Simulation summary

| Crystal | Symmetry | System | Functional | Nearest-neighbour distance d$_{NN}$ of P (neighbour: Te), charge 0 [Å] | off-center displacement of P (charge state 0) [Å] | Nearest-neighbour distance d$_{NN}$ of P (neighbour: Mg), charge -1 [Å] | off-center displacement of P (charge state -1) [Å] | Nearest-neighbour distance d$_{NN}$ of P (neighbour: Mg), charge -2 [Å] | off-center displacement of P (charge state -2) [Å] |
|---|---|---|---|---|---|---|---|---|---|
| Mg3CdTe4 | P-43m | P on Cd's site, an ordered alloy | DD-RSH-CAM | 2.68 | 0.58 | 2.48 | 2.77 | 2.47 | 2.59 |